Computed values

r²SCAN gives the Au-Zn compound Au5Zn4 in P63/mcm, No. 193 an imaginary dielectric function ε_2 (interband only) at 3 eV of 7.4 and an imaginary dielectric function ε_2 (interband only) at 5 eV of 3.7.
r²SCAN gives Rb2SiF6 in P63mc a Si–F nearest-neighbor distance of 1.70 Å and a Rb–F nearest-neighbor distance of 2.91 Å.
r²SCAN gives the Zr-Rh-Pd-Al compound ZrRhPdAl in I-4m2, No. 119 a ħω_p (intraband, unscreened) of 2.14 eV, a lowest of the three principal unscreened plasma energies of 1.80 eV, a lowest plasmon frequency of 15.64 eV, a percentage of solar radiation absorbed by an opaque slab of 47 %, a daylight transmittance of a 10 nm film of 20 % and a hyperbolic spectral bandwidth Δ(ħω) of 0.00 eV.
r2SCAN+U shifted to the HSE06 gap predicts that Fr2TlMo3F12 in R-3m has a refractive index perpendicular to the c axis at 589 nm of 1.65 and a refractive index n in the crystallographic c direction at λ = 589 nm of 1.69.
r²SCAN gives Ca3Ni6SiB2 in R-3m, No. 166 a hyperbolic spectral bandwidth Δ(ħω) of 0.00 eV and an average imaginary part of the interband relative permittivity (800–2500 nm) of 40.
r²SCAN predicts that Y3CmV4O16 in C222 has a hole effective mass along [100] of 5.2 m_e and a hole eff. mass (b direction) of 42 m_e.
r²SCAN predicts that Pd6Sb2As in P-62m, No. 189 has a number of electrons in occupied 4d states per Pd atom of 9.3, an occupied Pd 4d band centre relative to E_F of -3.39 eV, a number of electrons in occupied 5s states per Sb atom of 1.6, an occupied Sb 5s band centre relative to E_F of -10.36 eV, a number of electrons in occupied 5p states per Sb atom of 3.3 and an occupied Sb 5p band centre relative to E_F of -4.73 eV.
r²SCAN gives Pt2Ag2Au3 in C2/m an E_f of 0.0 eV atom⁻¹.
r²SCAN gives Sr5Nb4O15 in P-3m1 a hydrostatic bulk modulus of 132 GPa.
r²SCAN gives Dy2Co3Ga9 in Cmcm a Dy 5d projected DOS at the Fermi level (states/eV per Dy atom) of 0.47, a Co 3d projected DOS at the Fermi level (states/eV per Co atom) of 0.73, a Ga 4s projected DOS at the Fermi level (states/eV per Ga atom) of 0.022 and a Ga 4p projected DOS at the Fermi level (states/eV per Ga atom) of 0.16.
r²SCAN gives Cu4AgBi in F-43m a number of electrons in occupied 3d states per Cu atom of 9.8, an occupied Cu 3d band centre relative to E_F of -2.85 eV, a number of electrons in occupied 4d states per Ag atom of 9.8, an occupied Ag 4d band centre relative to E_F of -4.99 eV, a number of electrons in occupied 6s states per Bi atom of 1.9 and an occupied Bi 6s band centre relative to E_F of -11.05 eV.
r²SCAN gives the magnesium aluminum silicide Mg16Al12Si in Cm, No. 8 a number of electrons in occupied 3p states per Al atom of 3.0, an occupied Al 3p band centre relative to E_F of -3.33 eV, a number of electrons in occupied 3p states per Si atom of 3.4 and an occupied Si 3p band centre relative to E_F of -3.36 eV.
r2SCAN+rVV10 shifted to the HSE06 gap predicts that C12H12ClFN2O3 in P-1, No. 2 has a 589 nm refractive index along an indicatrix axis inclined at 43° to a of 1.51, an index of refraction at 589 nm for light polarized 14° from the c-axis of 1.81 and a 589 nm refractive index along an indicatrix axis inclined at 49° to a of 2.46.
r²SCAN predicts that AgCrTiS4 in P1 has an avg. Bader vol. (Ag) of 21.8 Å^3, an avg. Bader vol. (Cr) of 9.5 Å^3, an avg. Bader vol. (Ti) of 8.8 Å^3 and an avg. Bader vol. (S) of 24.7 Å^3.
r²SCAN gives ordered Sn0.25Ge0.25Si0.5 in I-42d, No. 122 a Pugh ratio (K/G) of 1.41, a speed of longitudinal sound waves of 5.76 km s⁻¹, a shear-wave speed c_s of 3.47 km s⁻¹, an average sound velocity of 3.84 km s⁻¹, a T_D of 396 K and a minimum phonon thermal conductivity of 0.85 W/mK.
r²SCAN predicts that La2(SeO4)3 in R-3c, No. 167 has an electron effective mass in the ab plane of 2.1 m_e and an electron effective mass along the c axis of 1.9 m_e.